| compound | symmetry | method | total magnetic moment per atom [μ_B/atom] |
|---|---|---|---|
| Bi3W4P3S8 | P3 | r2SCAN+rVV10 | 0.00 |
| NiZn2 | Cmcm | r2SCAN meta-GGA | 0.00 |
| Bi2SnTe4 | #166 | HSE06+D3 | 0.00 |
| ScTiNi2 | #225 | r2SCAN meta-GGA | 0.00 |
| ReRuOs2 | P-6m2 | r2SCAN meta-GGA | 0.00 |
| phenakite-type lithium zinc vanadate | - | r2SCAN+U | 0.00 |
| BaBi6O | P-3m1 | r2SCAN meta-GGA | 0.00 |
| scandium monoboride | #166 | r2SCAN+rVV10 | 0.00 |
| NiAs2S4 | #14 | HSE06+D3 | 0.00 |
| Sc8N7 | #225 | DFT (PBEsol) | 0.00 |
| AgBiO2 | #11 | r2SCAN meta-GGA | 0.00 |
| Ba2ZnN2 | #139 | r2SCAN meta-GGA | 0.00 |
| Zn2BeO3 | #44 | r2SCAN+rVV10 | 0.00 |
| Na3LiMg4Al2(PO4)6 | #5 | r2SCAN meta-GGA | 0.00 |
| IrSiSe3 | #162 | r2SCAN+rVV10 | 0.00 |
| TlMnAlO5 | #55 | r2SCAN+U | 0.00 |